DFT results

* NiCoFeO₄ in Imma, no. 74: r²SCAN+U shifted to the HSE06 gap n (E ∥ a, λ = 589 nm) 2.61, real part of the refractive index for E ∥ b at 589 nm 2.43, index of refraction along c at a wavelength of 589 nm 2.53
* Rb₂HgTiS₄ in Fddd, no. 70: r²SCAN + spin-orbit coupling valence-band spin splitting 0.00 meV, spin-splitting coefficient αVB 0.00 eV Å, CB spin splitting 0.00 meV, CB spin-splitting coefficient α 0.00 eV Å
* Tl₂PbAuBr₆ in P1̄, no. 2: DFT-HSE06 calculated Eg (direct) 0.97 eV, calculated band-gap energy (incl. SOC) 0.77 eV
* Mo(SO₄)₂ in P1̄, no. 2: r²SCAN+U+rVV10 molybdenum electric field gradient (Vzz) -10.3 ×10²¹ V/m², ηQ(Mo) 0.51, magnitude of e²qQ/h at the Mo site 5.47 MHz, highest-frequency Mo NQR line 1.57 MHz, sulfur electric field gradient (Vzz) -5.55 ×10²¹ V/m², ηQ(S) 0.34
* C₅H₁₁N₁₃O₇ in P1̄, no. 2: r²SCAN+rVV10 ⟨q_Bader⟩(C) 1.49 e, ⟨q_Bader⟩(H) 0.55 e, ⟨q_Bader⟩(O) -0.67 e, ⟨q_Bader⟩(N) -0.67 e
* CaCuAs₂O₇ in P2₁/c, no. 14: DFT-r2SCAN elastic tensor component C11 143 GPa, elastic tensor component C12 61.0 GPa, elastic tensor component C13 50.2 GPa, elastic tensor component C22 163 GPa, elastic tensor component C23 56.4 GPa, elastic tensor component C33 111 GPa
* BaSc₂P₂ in P3̄m1, no. 164: r²SCAN+rVV10 ⟨q_Bader⟩(Ba) 1.20 e, ⟨q_Bader⟩(Sc) 1.50 e, ⟨q_Bader⟩(P) -2.11 e
* Rb3CaGe2Cl9 in P-3m1: r²SCAN+rVV10 shifted to the HSE06 gap absorption threshold for vertical transitions at α = 1 μm⁻¹ 3.34 eV, calculated energy difference ΔE (absorption onset minus band gap) 0.08 eV, absorption threshold for vertical transitions at α = 10 μm⁻¹ 3.62 eV, α_direct at λ = 589 nm 0.00 per μm, ideal PCE at 0.5 μm absorber thickness (direct transitions only) 2.1 %
* Ca2CoPdN in P4/mmm: DFT-r2SCAN ⟨q_Bader⟩(Ca) 1.38 e, ⟨q_Bader⟩(Co) 0.19 e, ⟨q_Bader⟩(Pd) -1.37 e, ⟨q_Bader⟩(N) -1.58 e
* EuY(BO₃)₂ in R3̄, no. 148: r²SCAN shifted to the HSE06 gap RI at 589 nm (polarization ⊥ c) 1.85, index of refraction along c at a wavelength of 589 nm 1.75
* Ru3B in Cmcm: DFT-r2SCAN Re(ε) at 633 nm -12, ε2 at 633 nm 34
* Hf₈Rh₂O in C2/m, no. 12: DFT-r2SCAN electron occupation of the 5d subshell per hafnium atom 2.9, centre of gravity of the occupied Hf 5d states with respect to the Fermi energy -1.90 eV, electron occupation of the 4d subshell per rhodium atom 8.3, centre of gravity of the occupied Rh 4d states with respect to the Fermi energy -3.34 eV, electron occupation of the 2p subshell per oxygen atom 4.8, centre of gravity of the occupied O 2p states with respect to the Fermi energy -7.25 eV
* A-type Pr₂O₃: r²SCAN shifted to the HSE06 gap refractive index n (λ → ∞) 2.03, ion-clamped dielectric constant 4.14, refractive index at 589 nm 2.07, optical anisotropy Δn in the long-wavelength limit 0.030, optical birefringence at 589 nm 0.031, Vd 38
* La3BiTe3 in R-3: r²SCAN+rVV10 basal-plane hole effective mass 0.65 mₑ, hole effective mass along the c axis 3.1 mₑ
* Cs2BaI2Cl2 in I4/mmm: r²SCAN+rVV10 calculated Eg (direct) 4.51 eV, calculated band-gap energy (incl. SOC) 4.21 eV
* Ca₂In₅Ga in I4/mmm, no. 139: DFT-r2SCAN ρλ product along the least favorable axis 11.0 ×10⁻¹⁶ Ω m²
* TiTa₂Ru₃ in P4/mmm, no. 123: DFT-r2SCAN volume per atom 15.2 Å3/atom
* Tb3Tl5 in Cmcm: DFT-r2SCAN C_abs/V of a small sphere in water (400–700 nm) 15 μm²/μm³, C_abs/V of a small sphere in water (700–1350 nm) 4.3 μm²/μm³
* NbN in I4₁md, no. 109: DFT-r2SCAN basal-plane hole effective mass 0.71 mₑ, hole effective mass along the c axis 2.3 mₑ
* CsCl-type MgHg: DFT-r2SCAN bulk elastic modulus 56 GPa
* HfTaAl₂ in P4/mmm, no. 123: DFT-r2SCAN color coordinate L* 78, CIELAB a* 1, CIE b* 8, C*ab 8
* Ca₂LaZn in I4/mmm, no. 139: DFT-r2SCAN ⟨q_Bader⟩(La) 0.61 e, ⟨q_Bader⟩(Zn) -2.26 e
* AcAlNpO6 in P312: DFT-r2SCAN average electron effective mass 11.00 mₑ
* Tl₂PbPaCl₈ in Pmmm, no. 47: r²SCAN+rVV10 electron mass parallel to the b-axis 40 mₑ
* SrAl(PO4)2 in P-3m1: DFT-r2SCAN Re(ε) at 633 nm 1.7, ε2 at 633 nm 0.61
* ZnSn₄ in I4/mmm, no. 139: DFT-r2SCAN ΔHf 0.17 eV per atom
* Li₆V₂O₇ in P1̄, no. 2: r²SCAN+U splitting between the top valence band and the next same-spin band 0.00 eV
* BaNi₃Ge₂ in P6₃/mmc, no. 194: DFT-r2SCAN Im ε_inter at ħω = 0.5 eV 42, Im ε_inter at ħω = 0.75 eV 22, Im ε_inter at ħω = 1 eV 20, Im ε_inter at ħω = 1.25 eV 16, Im ε_inter at ħω = 1.5 eV 12, Im ε_inter at ħω = 2 eV 10
* Ba5GaAl5 in P-6m2: DFT-r2SCAN mean Bader atomic volume of barium 31.8 Å³, mean Bader atomic volume of gallium 55.2 Å³, mean Bader atomic volume of aluminum 28.2 Å³
* Ca₂Ag₃AuGa₄ in P4̄m2, no. 115: DFT-r2SCAN calcium electric field gradient (Vzz) 0.74 ×10²¹ V/m², ηQ(Ca) 0.04, magnitude of e²qQ/h at the Ca site 0.734 MHz, highest-frequency Ca NQR line 0.157 MHz
* La₂Pd₃P₄ in P4̄m2, no. 115: DFT-r2SCAN ρλ product along the least favorable axis 44.8 ×10⁻¹⁶ Ω m²
* ErZnSn₂ in P4/nmm, no. 129, 119Sn Mössbauer effect: DFT-r2SCAN site-averaged isomer shift δIS (CaSnO₃ or SnO₂ reference) 2.12 mm/s